First-principles data

Crystal & Method & Remark & Electronic dielectric constant & Static dielectric constant \\
\hline
Hf$_{0.61}$Ba$_{0.39}$O$_{0.739}$N$_{0.581}$ glass & r2SCAN+rVV10 & a learned potential made the glass & 4.77 & 17.4 \\
67Al$_{2}$O$_{3}$–33Y$_{2}$O$_{3}$ glass (mol%) & r2SCAN+rVV10 & a learned potential made the glass & 3.18 & 12.3 \\
amorphous H35C27B20N18 at 2.820 g/cm³ & r2SCAN+rVV10 & a learned potential made the glass; the glass is under strong stress & 5.92 & 8.47 \\
81.3HfO$_{2}$–9.9Ta$_{2}$O$_{5}$–8.8GeO$_{2}$ glass (mol%) & r2SCAN+rVV10 & a learned potential made the glass & 4.25 & 17.5 \\
amorphous B46Si31Zr23 oxide & r2SCAN+rVV10 & a learned potential made the glass & 2.70 & 6.65 \\
60.1SiO$_{2}$–16.8La$_{2}$O$_{3}$–13.3Nb$_{2}$O$_{5}$–9.8Al$_{2}$O$_{3}$ glass (mol%) & r2SCAN+rVV10 & a learned potential made the glass & 3.25 & 12.9 \\
50ZnO–30GeO$_{2}$–20WO$_{3}$ glass (mol%) & r2SCAN+rVV10 & a learned potential made the glass & 3.61 & 11.8 \\
75SiO$_{2}$–16.2La$_{2}$O$_{3}$–8.8Al$_{2}$O$_{3}$ glass (mol%) & r2SCAN+rVV10 & a learned potential made the glass & 2.81 & 9.13 \\